Relaxed structures from a DFT study of Ag on Zn's site next to a vacancy of Zn in ZnS (F-43m)

They can include metastable forms and reference structures, such as a clean host or a free molecule. Learned potentials proposed many of the starting structures, and made any amorphous part.

A periodic cell (AgS128Zn126, charge -3), relaxed in DD-r2SCAN (18.4% exact exchange):
255
Lattice="-10.7866 10.7866 10.7866 10.7866 -10.7866 10.7866 10.7866 10.7866 -10.7866" pbc="T T T"
S 9.432 9.44 -9.433
Zn 8.087 10.787 -8.087
S 6.742 9.434 -6.742
Zn 8.087 8.072 -5.393
Zn 5.397 10.788 -5.398
Zn 10.78 10.784 -5.399
S 4.052 9.438 -4.053
S 14.834 4.047 -4.043
S 9.446 4.076 -4.026
S 6.737 6.738 -4.044
S 12.14 6.75 -4.044
S 9.435 9.435 -4.047
S 6.742 12.137 -4.045
S 4.041 14.827 -4.041
Zn 16.179 2.696 -2.696
Zn 2.709 5.373 -2.71
Zn 8.087 5.385 -2.688
Zn 13.482 5.396 -2.691
Zn 5.393 8.079 -2.699
Zn 10.788 8.088 -2.691
Zn 2.705 10.786 -2.705
Zn 8.088 10.786 -2.696
Zn 5.39 13.492 -2.696
Zn 2.697 16.199 -2.697
S 1.37 9.44 -1.37
S 14.838 1.344 -1.34
S 1.347 4.043 -1.348
S 12.135 4.045 -1.346
S 17.522 4.042 -1.349
S 6.732 4.053 -1.341
S 4.043 6.741 -1.348
S 14.827 6.741 -1.347
S 9.434 6.75 -1.34
S 6.738 9.438 -1.346
S 12.134 9.432 -1.347
S 4.046 12.136 -1.348
S 9.438 12.128 -1.347
S 1.349 14.834 -1.35
S 6.744 14.814 -1.331
S 1.333 20.233 -1.333
Zn -0.001 0 0.001
Zn 16.185 -0.002 0.006
Zn 2.71 2.684 -0.02
Zn 8.088 2.692 -0.029
Zn 13.48 2.698 0
Zn 0.002 5.397 -0.003
Zn 5.394 5.387 -0.004
Zn 10.787 5.395 0.001
Zn 2.687 8.085 -0.001
Zn 8.091 8.094 0.009
Zn -0.008 10.766 0.007
Zn 5.386 10.785 0.004
Zn 2.686 13.482 0.006
Zn 8.095 13.476 0.01
Zn -0.005 16.175 0.005
S 6.741 1.344 1.339
S 12.133 1.341 1.348
S 9.432 4.041 1.345
S 14.825 4.041 1.346
S 1.368 6.72 1.349
S 12.131 6.737 1.345
S -1.277 9.372 1.277
S 1.345 12.143 1.346
S -1.343 14.835 1.342
S 4.049 14.831 1.35
S 1.352 17.533 1.345
S 14.833 -1.352 1.351
S 1.346 1.354 1.351
S 17.528 1.352 1.353
S -1.351 4.049 1.351
S 4.049 4.038 1.351
S 6.736 6.746 1.354
S 4.037 9.44 1.352
S 9.441 9.437 1.352
S 6.74 12.128 1.356
Zn 10.778 -2.693 2.695
Zn 2.7 -0.001 2.685
Zn 8.084 0 2.684
Zn 13.483 -0.001 2.698
Zn -0.002 2.705 2.694
Zn 5.4 2.688 2.687
Zn 10.776 2.689 2.691
Zn 16.182 2.714 2.702
Zn -2.7 5.428 2.7
Zn 2.701 5.383 2.696
Zn 8.093 5.394 2.694
Zn 13.477 5.393 2.71
Zn -0.019 8.09 2.68
Zn 5.385 8.094 2.699
Zn 10.816 8.104 2.711
Zn 2.666 10.786 2.701
Zn 8.102 10.787 2.702
Zn -0.011 13.485 2.729
Zn 5.386 13.48 2.7
Zn -2.71 16.144 2.71
Zn 2.706 16.193 2.693
Zn -0.002 18.868 2.695
Ag -2.813 10.698 2.812
S 4.058 -4.033 4.043
S 14.831 -4.048 4.049
S 1.349 -1.348 4.041
S 6.742 -1.345 4.046
S 12.133 -1.348 4.049
S 4.046 1.346 4.045
S 9.431 1.342 4.046
S 14.832 1.35 4.044
S -1.353 1.352 4.045
S 6.741 4.043 4.044
S 12.118 4.028 4.042
S -4.048 4.053 4.048
S 4.043 6.742 4.049
S 9.44 6.742 4.039
S 14.794 6.709 4.047
S 6.74 9.442 4.045
S 4.038 12.135 4.047
S -4.046 14.823 4.045
S 1.377 14.863 4.046
S -1.348 17.526 4.042
S 9.432 -4.041 4.05
S 1.348 4.042 4.051
S -1.345 6.742 4.053
S 1.338 9.438 4.05
S -1.274 12.229 4.126
S -4.27 9.4 4.27
Zn -2.796 8.138 5.329
Zn 5.393 -5.392 5.394
Zn 2.7 -2.694 5.394
Zn 8.087 -2.693 5.401
Zn 13.485 -2.707 5.393
Zn 5.394 0.002 5.401
Zn 10.782 -0.002 5.401
Zn -2.702 2.714 5.392
Zn 2.695 2.696 5.394
Zn 8.086 2.694 5.4
Zn 13.482 2.705 5.396
Zn -5.4 5.433 5.4
Zn -0.015 5.408 5.388
Zn 5.392 5.395 5.393
Zn 10.794 5.399 5.397
Zn 2.676 8.097 5.388
Zn 8.104 8.099 5.388
Zn -0.039 10.806 5.398
Zn 5.386 10.788 5.392
Zn -2.733 13.426 5.448
Zn 2.679 13.484 5.399
Zn -5.39 16.137 5.389
Zn -0.004 16.171 5.4
S 6.737 -4.045 6.744
S 12.134 -4.046 6.743
S 4.045 -1.349 6.743
S 9.434 -1.346 6.75
S 1.34 1.344 6.735
S 6.74 1.348 6.749
S 12.134 1.349 6.74
S -1.346 4.041 6.748
S 4.043 4.047 6.739
S 9.437 4.044 6.737
S 1.346 6.741 6.746
S 12.128 6.736 6.736
S 6.744 6.754 6.729
S -1.36 9.427 6.735
S 4.043 9.438 6.742
S 9.446 9.443 6.738
S -6.73 9.472 6.729
S -4.082 12.11 6.7
S 6.741 12.133 6.74
S -6.746 14.825 6.745
S -4.047 6.71 6.779
S 1.366 12.136 6.765
Zn -5.443 8.143 8.017
Zn -8.045 10.732 8.045
Zn -2.757 10.835 8.003
Zn -5.336 13.424 8.025
Zn 8.091 -5.404 8.085
Zn 5.398 -2.689 8.11
Zn 10.788 -2.702 8.1
Zn 2.689 0.001 8.093
Zn 8.085 0 8.121
Zn -0.001 2.698 8.092
Zn 5.387 2.697 8.108
Zn 10.78 2.695 8.1
Zn -2.71 5.393 8.096
Zn 2.69 5.396 8.091
Zn 8.093 5.406 8.08
Zn -0.03 8.108 8.068
Zn 5.393 8.092 8.087
Zn 10.808 8.092 8.087
Zn 2.694 10.787 8.098
Zn 8.101 10.785 8.087
Zn -0.019 13.483 8.083
S 9.435 -9.433 9.441
S 9.437 -4.067 9.418
S 6.736 -1.349 9.448
S 4.021 1.35 9.42
S 9.44 1.357 9.442
S 1.345 4.045 9.438
S 6.74 4.076 9.409
S -6.737 6.736 9.445
S -1.345 6.737 9.442
S 4.044 6.75 9.433
S 9.441 6.747 9.434
S -4.042 9.436 9.422
S 1.347 9.432 9.439
S 6.745 9.439 9.438
S -6.746 12.14 9.43
S -1.348 12.126 9.434
Zn -5.392 10.785 10.739
Zn 8.092 -8.081 10.788
Zn 5.398 -5.379 10.802
Zn 2.718 -2.678 10.816
Zn 8.106 -2.696 10.805
Zn 0.015 0.003 10.798
Zn 5.388 0.019 10.826
Zn 2.704 2.697 10.805
Zn 8.057 2.698 10.797
Zn -5.397 5.399 10.779
Zn -0.002 5.395 10.786
Zn 5.386 5.384 10.79
Zn -8.088 8.092 10.765
Zn -2.712 8.104 10.757
Zn 2.69 8.088 10.785
Zn 8.091 8.081 10.789
Zn -0.011 10.79 10.771
S 6.734 -4.045 12.132
S 4.052 -1.359 12.146
S 1.352 1.34 12.134
S 6.66 1.443 12.06
S -1.345 4.041 12.141
S 4.025 4.076 12.127
S -4.04 6.742 12.133
S 6.745 6.739 12.134
S 1.34 6.751 12.138
S -6.739 9.443 12.127
S -1.352 9.437 12.132
Zn 2.784 0.048 13.543
Zn 5.339 2.639 13.519
Zn 0.029 2.692 13.485
Zn -2.695 5.394 13.48
Zn 2.687 5.385 13.486
Zn -5.388 8.099 13.469
Zn 5.392 8.072 13.485
Zn 5.457 -2.649 13.582
S 1.365 -1.351 14.829
S -1.339 1.344 14.832
S -4.045 4.043 14.832
S 1.341 4.053 14.841
S 4.086 1.323 14.868
Zn 2.761 2.637 16.122
Zn 2.769 -2.644 16.229
Zn 0.047 -0.001 16.178
Zn -2.687 2.688 16.173
Zn 0.004 5.387 16.179
S 1.357 1.354 17.532
S -1.351 4.038 17.524
Zn 0.02 2.684 18.863

A periodic cell (AgS128Zn126, charge -1), relaxed in r2SCAN:
255
Lattice="-10.7804 10.7804 10.7804 10.7804 -10.7804 10.7804 10.7804 10.7804 -10.7804" pbc="T T T"
Zn 10.768 8.072 -8.074
S 9.418 12.123 -6.754
S 9.433 6.718 -6.711
Zn 10.777 5.365 -5.352
Zn 8.063 8.092 -5.4
Zn 10.772 10.787 -5.405
Zn 8.063 13.466 -5.404
S 12.123 6.781 -4.071
S 9.418 9.446 -4.059
S 6.705 12.118 -4.074
S 4.073 4.029 -4.02
S 9.468 3.985 -3.959
S 14.827 4.053 -4.046
S 6.747 6.725 -4.032
Zn 13.539 5.496 -2.755
Zn 16.142 2.682 -2.678
Zn 2.702 5.383 -2.689
Zn 8.098 5.385 -2.681
Zn 5.379 8.092 -2.716
Zn 10.775 8.116 -2.71
Zn 8.061 10.793 -2.718
Zn 5.375 13.466 -2.715
Zn 5.406 2.696 -2.646
Zn 10.896 2.732 -2.553
S 12.186 4.241 -1.383
S 9.42 6.782 -1.359
S 6.72 9.446 -1.36
S 4.025 12.123 -1.361
S 9.42 12.123 -1.359
S 6.723 14.804 -1.357
S 4.048 1.338 -1.338
S 14.787 1.347 -1.347
S 20.213 1.342 -1.337
S 1.353 4.036 -1.339
S 6.819 3.985 -1.31
S 17.504 4.036 -1.342
S 4.068 6.718 -1.346
S 4.026 17.498 -1.335
S 1.349 20.201 -1.344
S 10.059 1.462 -0.72
Zn 13.403 2.751 -0.094
Zn 5.414 0.027 0.022
Zn 2.697 2.692 0.008
Zn 18.85 2.684 0.005
Zn 0 5.388 0
Zn 5.427 5.365 -0.002
Zn 16.143 5.37 0.001
Zn 10.786 5.48 0.007
Zn 2.705 8.072 -0.01
Zn 8.069 8.116 -0.003
Zn 5.374 10.787 -0.007
Zn 2.685 13.464 -0.006
Zn 8.078 13.471 -0.002
Zn 5.387 16.146 0.007
Zn -0.002 16.169 0.001
Zn 8.226 2.732 0.117
S 11.581 1.512 0.803
S 1.348 1.337 1.341
S 6.792 1.348 1.348
S 17.501 1.342 1.338
S 4.06 4.034 1.343
S 14.774 4.01 1.328
S 1.355 6.733 1.347
S 6.707 6.781 1.344
S 4.024 9.443 1.345
S 9.428 9.448 1.35
S 1.339 12.118 1.349
S 6.723 12.125 1.348
S 9.396 4.241 1.407
S 12.145 6.79 1.366
S -1.346 9.421 1.35
S -1.34 14.817 1.355
S 4.024 14.807 1.352
S 1.345 17.513 1.356
Ag 13.237 0.037 2.458
Zn 10.685 2.751 2.625
Zn 8.148 -0.101 2.651
Zn 2.707 -0.002 2.684
Zn 18.836 -0.011 2.686
Zn -0.007 2.684 2.686
Zn 5.425 2.683 2.68
Zn 16.144 2.679 2.699
Zn 2.705 5.382 2.691
Zn 13.463 5.381 2.684
Zn 0.013 8.084 2.7
Zn 5.363 8.109 2.705
Zn 10.778 8.115 2.709
Zn -2.688 10.771 2.697
Zn 2.682 10.778 2.709
Zn 8.077 10.789 2.702
Zn 0.006 13.472 2.699
Zn 5.37 13.461 2.705
Zn -2.691 16.163 2.704
Zn 2.689 16.162 2.707
Zn 8.024 5.496 2.76
S 6.738 -1.359 4.049
S 17.492 -1.357 4.03
S 1.344 -1.337 4.025
S 4.059 1.342 4.025
S 9.432 1.347 4.008
S 14.776 1.38 3.997
S 1.351 4.026 4.026
S 12.107 4.01 3.995
S 17.511 4.047 4.027
S 6.733 4.053 4.048
S -1.337 6.717 4.028
S 4.037 6.736 4.044
S 14.817 6.729 4.038
S 6.731 9.441 4.048
S -1.339 12.118 4.05
S 6.723 14.799 4.046
S 4.042 17.516 4.039
S 12.011 -1.426 4.08
S 9.437 6.785 4.075
S -4.034 9.422 4.054
S 1.344 9.431 4.064
S 4.024 12.123 4.061
S -4.022 14.81 4.075
S 1.342 14.815 4.062
Zn 16.099 0.021 5.32
Zn 16.167 -5.38 5.389
Zn 2.703 -2.671 5.364
Zn 8.094 -2.714 5.379
Zn 13.43 -2.689 5.356
Zn 5.406 -0.005 5.38
Zn 10.764 -0.021 5.371
Zn 2.703 2.68 5.371
Zn 8.101 2.682 5.364
Zn 13.478 2.679 5.365
Zn 0.005 5.365 5.388
Zn 5.383 5.388 5.398
Zn 10.78 5.37 5.364
Zn 16.166 5.377 5.387
Zn -2.678 8.044 5.375
Zn 2.694 8.072 5.415
Zn 8.076 8.111 5.418
Zn 13.477 8.078 5.39
Zn 0.021 10.807 5.416
Zn 5.378 10.776 5.407
Zn -2.648 13.476 5.407
Zn 2.679 13.464 5.426
Zn 8.075 13.47 5.404
S 6.735 -4.048 6.742
S 14.809 -1.357 6.713
S 4.047 -1.339 6.733
S 1.346 1.344 6.725
S 6.748 1.347 6.728
S 12.117 1.342 6.723
S -1.359 4.024 6.725
S 4.045 4.018 6.724
S 9.436 4.036 6.726
S 14.805 4.047 6.732
S -4.043 6.728 6.739
S 1.343 6.705 6.728
S 6.741 6.732 6.737
S 12.124 6.726 6.725
S -6.728 9.422 6.748
S -1.298 9.381 6.733
S 4.048 9.421 6.74
S 9.444 9.446 6.747
S 6.726 12.128 6.75
S 9.428 -6.754 6.754
S 12.131 -4.069 6.751
S 9.41 -1.355 6.751
S -4.018 12.121 6.764
S 1.346 12.128 6.794
Zn -2.938 10.439 7.844
Zn 10.778 -8.091 8.101
Zn 8.075 -5.4 8.091
Zn 5.416 -2.67 8.077
Zn 10.775 -2.705 8.07
Zn 2.7 0.009 8.078
Zn 8.088 0.001 8.085
Zn 13.464 -0.011 8.057
Zn -0.003 2.69 8.08
Zn 5.402 2.69 8.077
Zn 10.784 2.684 8.071
Zn -2.689 5.375 8.093
Zn 2.697 5.365 8.073
Zn 8.089 5.381 8.077
Zn 13.463 5.381 8.083
Zn -5.407 8.044 8.104
Zn 5.378 8.067 8.096
Zn 10.779 8.074 8.081
Zn 2.649 10.68 8.15
Zn -8.085 10.771 8.094
Zn 8.083 10.782 8.089
Zn 0.089 8.068 8.179
S 4.074 -3.996 9.439
S 9.428 -4.05 9.435
S 12.131 -1.364 9.426
S 1.348 -1.332 9.43
S 6.746 -1.334 9.446
S 4.049 1.349 9.432
S 9.442 1.342 9.434
S 1.345 4.024 9.429
S 6.753 4.026 9.429
S 12.118 4.037 9.433
S -1.351 6.707 9.431
S 4.055 6.681 9.409
S 9.434 6.73 9.43
S 6.749 9.425 9.412
S -4.049 9.381 9.484
S 1.314 9.433 9.479
Zn 2.663 8.08 10.706
Zn 2.707 -2.665 10.78
Zn 8.08 -2.707 10.781
Zn -0.004 0.013 10.778
Zn 5.397 0.012 10.786
Zn 10.784 -0.017 10.773
Zn 2.702 2.7 10.783
Zn 8.099 2.69 10.78
Zn 0.01 5.39 10.792
Zn 5.396 5.378 10.776
Zn -8.082 8.084 10.795
Zn 8.069 8.075 10.777
Zn 5.37 10.76 10.766
Zn 10.771 10.764 10.786
Zn -2.603 8.068 10.871
S 4.079 9.354 12.013
S 9.431 -6.744 12.12
S 6.723 -4.054 12.125
S 4.055 -1.331 12.141
S 1.35 1.349 12.132
S 6.751 1.348 12.139
S -1.353 4.024 12.127
S 4.054 4.032 12.14
S -4.054 6.705 12.125
S 1.346 6.723 12.128
S 6.75 6.711 12.132
S -6.718 9.431 12.126
S -1.303 9.434 12.096
S 9.424 9.417 12.133
Zn -0.076 8.08 13.445
Zn 5.355 8.092 13.431
Zn 8.081 -5.4 13.465
Zn 5.388 -2.702 13.478
Zn 2.7 0.013 13.482
Zn 0.001 2.7 13.484
Zn 5.407 2.702 13.486
Zn -2.709 5.365 13.479
Zn 2.686 5.402 13.468
Zn -5.367 8.072 13.476
S 1.359 -1.331 14.837
S -1.35 1.349 14.831
S 4.055 1.352 14.838
S 1.358 4.032 14.836
S -1.373 6.681 14.837
S 4.042 6.733 14.824
Zn 0.004 0.012 16.179
Zn 5.383 -0.009 16.165
Zn 2.704 2.702 16.189
Zn -5.384 5.388 16.165
Zn -0.006 5.378 16.178
S 1.357 1.348 17.533

A periodic cell (AgS128Zn126, charge -1), relaxed in HSEsol:
255
Lattice="-10.7294 10.7294 10.7294 10.7294 -10.7294 10.7294 10.7294 10.7294 -10.7294" pbc="T T T"
Zn 10.717 8.036 -8.037
S 9.388 6.688 -6.681
S 9.373 12.066 -6.721
Zn 8.027 8.053 -5.374
Zn 10.72 10.736 -5.378
Zn 8.03 13.407 -5.378
Zn 10.726 5.343 -5.33
S 12.066 6.746 -4.051
S 4.052 4.012 -4.003
S 9.418 3.973 -3.95
S 14.756 4.034 -4.03
S 6.713 6.696 -4.014
S 9.376 9.399 -4.038
S 6.697 12.068 -4.031
Zn 16.063 2.671 -2.667
Zn 2.69 5.352 -2.672
Zn 8.058 5.362 -2.67
Zn 13.474 5.465 -2.739
Zn 5.354 8.053 -2.701
Zn 10.726 8.074 -2.696
Zn 8.037 10.739 -2.691
Zn 5.35 13.407 -2.698
Zn 5.378 2.682 -2.638
Zn 10.84 2.73 -2.559
S 12.126 4.215 -1.375
S 9.375 6.748 -1.353
S 6.69 9.399 -1.352
S 4.007 12.066 -1.354
S 20.118 1.337 -1.335
S 1.346 4.015 -1.331
S 6.778 3.973 -1.31
S 17.42 4.017 -1.338
S 4.047 6.688 -1.339
S 9.384 12.068 -1.344
S 6.693 14.739 -1.348
S 4.005 17.419 -1.326
S 1.34 20.105 -1.342
S 9.984 1.481 -0.744
Zn 13.306 2.707 -0.088
Zn 5.386 0.028 0.021
Zn 2.683 2.678 0.008
Zn 18.763 2.674 0
Zn 5.398 5.343 -0.001
Zn 16.057 5.336 0.001
Zn 10.733 5.449 0.005
Zn 2.691 8.036 -0.011
Zn 8.032 8.074 -0.001
Zn 5.35 10.736 -0.008
Zn 2.671 13.401 -0.006
Zn 8.041 13.409 -0.001
Zn 5.36 16.073 0.006
Zn 8.169 2.73 0.112
S 11.474 1.455 0.747
S 4.04 -1.34 1.339
S 1.339 1.33 1.334
S 6.754 1.345 1.341
S 17.422 1.338 1.329
S 4.038 4.016 1.337
S 14.691 3.977 1.313
S 1.347 6.703 1.339
S 6.676 6.746 1.338
S -1.343 9.376 1.342
S 4.005 9.399 1.337
S 9.384 9.402 1.344
S 1.333 12.06 1.341
S 6.692 12.068 1.34
S -1.333 14.744 1.347
S 4.004 14.738 1.344
S 1.337 17.432 1.349
S 9.353 4.215 1.398
S 12.086 6.753 1.359
Zn 8.106 -0.097 2.635
Zn 10.64 2.707 2.578
Ag 13.471 -0.165 2.744
Zn 2.692 -0.001 2.672
Zn 18.748 -0.01 2.673
Zn -0.008 2.672 2.672
Zn 5.395 2.672 2.669
Zn 16.086 2.689 2.673
Zn 13.397 5.346 2.669
Zn 2.69 5.357 2.677
Zn 7.989 5.465 2.746
Zn 0.013 8.05 2.684
Zn 5.338 8.07 2.691
Zn 10.728 8.074 2.694
Zn -2.678 10.719 2.683
Zn 2.671 10.728 2.693
Zn 8.039 10.738 2.688
Zn 0.007 13.407 2.685
Zn 5.344 13.398 2.689
Zn -2.673 16.082 2.692
Zn 2.676 16.087 2.692
S 14.752 -4.024 4.024
S 6.705 -1.35 4.028
S 17.41 -1.35 4.012
S 1.336 -1.331 4.007
S 4.037 1.337 4.007
S 9.383 1.341 3.985
S 14.776 1.431 4.048
S 1.343 4.009 4.006
S 6.698 4.034 4.029
S 12.041 3.977 3.963
S -1.327 6.69 4.007
S 4.017 6.705 4.023
S 14.743 6.692 4.015
S -4.018 9.377 4.032
S 1.338 9.389 4.042
S 6.699 9.397 4.028
S -1.335 12.061 4.028
S 4.006 12.066 4.039
S 1.335 14.745 4.04
S 6.69 14.73 4.025
S 4.022 17.434 4.018
S 11.921 -1.446 4.089
S 9.393 6.751 4.055
S -4.005 14.741 4.054
Zn 2.689 -2.659 5.34
Zn 13.362 -2.689 5.347
Zn 16.06 0.023 5.332
Zn 2.687 2.669 5.346
Zn 8.061 2.671 5.335
Zn 10.729 5.336 5.329
Zn -2.667 8.007 5.346
Zn 16.09 -5.354 5.362
Zn 8.054 -2.698 5.352
Zn 5.378 -0.003 5.354
Zn 10.699 -0.008 5.354
Zn 13.4 2.689 5.358
Zn 0.005 5.343 5.361
Zn 5.355 5.364 5.372
Zn 16.089 5.355 5.361
Zn 2.68 8.036 5.387
Zn 13.411 8.037 5.362
Zn 8.037 8.071 5.39
Zn 5.352 10.726 5.38
Zn 0.02 10.757 5.387
Zn -2.64 13.412 5.379
Zn 2.667 13.401 5.396
Zn 8.036 13.407 5.376
S 9.382 -6.719 6.719
S 12.069 -4.058 6.729
S 6.702 -4.028 6.708
S 14.74 -1.35 6.683
S 4.026 -1.332 6.701
S 9.36 -1.348 6.723
S 1.339 1.339 6.694
S 6.714 1.342 6.695
S 12.057 1.338 6.694
S -1.35 4.009 6.694
S 4.024 4 6.691
S 9.39 4.017 6.692
S 14.737 4.039 6.711
S -4.025 6.699 6.706
S 1.336 6.676 6.695
S 6.707 6.702 6.704
S 12.063 6.69 6.687
S -1.293 9.336 6.694
S -6.699 9.377 6.713
S 4.026 9.379 6.706
S 9.401 9.401 6.711
S -4 12.063 6.731
S 6.694 12.072 6.716
S 1.339 12.074 6.756
Zn -2.916 10.394 7.815
Zn 5.388 -2.658 8.039
Zn 10.72 -2.691 8.034
Zn 2.686 0.009 8.04
Zn 8.043 0.003 8.049
Zn 13.401 -0.01 8.021
Zn -0.002 2.68 8.042
Zn 5.374 2.678 8.038
Zn 10.728 2.674 8.035
Zn 2.683 5.342 8.032
Zn 8.049 5.356 8.036
Zn 10.728 8.034 8.038
Zn 8.048 10.732 8.045
Zn 10.727 -8.05 8.058
Zn 8.035 -5.373 8.051
Zn -2.678 5.352 8.053
Zn 13.396 5.363 8.05
Zn -5.385 8.007 8.064
Zn 0.083 8.033 8.133
Zn 5.35 8.031 8.055
Zn 2.633 10.632 8.108
Zn -8.048 10.719 8.053
S 4.053 -3.979 9.394
S 9.381 -4.031 9.391
S 12.072 -1.355 9.38
S 1.342 -1.327 9.386
S 6.709 -1.328 9.402
S 4.028 1.344 9.387
S 9.393 1.337 9.39
S 1.339 4.008 9.385
S 6.718 4.01 9.383
S 12.059 4.019 9.389
S -1.347 6.679 9.384
S 4.03 6.655 9.362
S 9.389 6.699 9.382
S -4.037 9.336 9.438
S 1.288 9.405 9.433
S 6.721 9.382 9.361
S -6.703 12.061 9.396
S 3.983 12.071 9.385
Zn 2.629 8.046 10.644
Zn 10.729 -5.365 10.728
Zn 2.693 -2.656 10.73
Zn 8.036 -2.695 10.73
Zn 0.001 0.011 10.732
Zn 5.368 0.012 10.735
Zn 10.73 -0.016 10.721
Zn 2.688 2.69 10.731
Zn 8.056 2.679 10.729
Zn 0.006 5.365 10.737
Zn 5.367 5.356 10.722
Zn 10.726 5.364 10.73
Zn 8.032 8.039 10.722
Zn -8.047 8.05 10.744
Zn 5.353 10.722 10.701
Zn 10.72 10.714 10.731
Zn -2.598 8.033 10.814
S 4.088 9.283 11.922
S -1.298 9.405 12.019
S 9.387 -6.711 12.06
S 6.686 -4.039 12.065
S 4.033 -1.326 12.083
S 1.346 1.345 12.077
S 6.716 1.343 12.081
S -1.346 4.008 12.07
S 4.033 4.017 12.081
S -4.036 6.676 12.067
S 1.337 6.694 12.068
S 6.727 6.672 12.07
S 9.379 9.374 12.073
Zn 8.049 -5.367 13.398
Zn 5.36 -2.693 13.413
Zn 2.688 0.013 13.419
Zn 0 2.69 13.419
Zn 5.379 2.691 13.42
Zn -2.699 5.342 13.414
Zn 2.672 5.38 13.403
Zn -5.344 8.036 13.411
Zn -0.087 8.046 13.36
Zn 5.346 8.04 13.364
S 6.71 -6.69 14.738
S 1.352 -1.326 14.764
S -1.344 1.344 14.759
S 4.036 1.348 14.767
S 1.35 4.017 14.764
S -1.369 6.655 14.761
Zn 0.004 0.012 16.099
Zn 5.357 -0.009 16.088
Zn 2.69 2.691 16.11
Zn -5.359 5.364 16.086
Zn -0.009 5.356 16.098
S 1.35 1.343 17.447
